DFT results

interstitial O near the Al₂O₃/As-terminated In₀.₅Ga₀.₅As(001) interface, 3.1 Å into the In0.5Ga0.5As from interface 1, the upper As-terminated (001) face of In0.5Ga0.5As against Al2O3, bonded to 1 As + 1 Ga at charge 0, bonded to 1 Al + 1 Ga at charge -2 | HSE (remark: one site in one model; one charge is only metastable; not converged with the cell's size; its depth differs with its charge; this method missed its lab check) | 0/-1 CTL relative to the In₀.₅Ga₀.₅As VBM: 0.78 eV | conduction band minimum of In₀.₅Ga₀.₅As minus the (0/-1) charge transition level: -0.26 eV | 0/-1 CTL referenced to the VBM of amorphous Al₂O₃: 4.85 eV | depth of the (0/-1) defect level below the conduction band edge of amorphous Al₂O₃: 0.59 eV
near-interface interstitial H atom in the pseudomorphic In₀.₅Ga₀.₅As-on-InP(001) stack, 3.1 Å into the In₀.₅Ga₀.₅As layer from interface 1, coordination 1 As (q = +1) and 1 Ga (q = -1) | HISS (remark: one site in one model; one charge is only metastable; the same calculation in HSE06 missed its lab check) | +1/0 CTL relative to the In₀.₅Ga₀.₅As VBM: 1.29 eV